{"formula": "WMoCr", "sg": "Amm2", "xc": "DFT (r2SCAN)", "W 5d orbital occupancy per atom": 4.9, "occupied W 5d band centre relative to EF [eV]": -3.06, "Mo 4d orbital occupancy per atom": 5.2, "occupied Mo 4d band centre relative to EF [eV]": -3.00, "Cr 3d orbital occupancy per atom": 5.1, "occupied Cr 3d band centre relative to EF [eV]": -2.28}
{"formula": "monoclinic Si4TaV", "sg": "P2", "xc": "DFT (r2SCAN)", "heat of formation [eV per atom]": -0.44}
{"formula": "tetragonal CCoGd", "sg": "P42/mmc", "xc": "DFT (r2SCAN)", "D(EF) [per eV per atom]": 0.49}
{"formula": "trigonal NiO6RuTe", "sg": "P-31c", "xc": "r2SCAN+U", "local magnetic moment on Ni [μB]": 1.73, "local magnetic moment on Ru [μB]": -1.12, "local magnetic moment on O [μB]": -0.05}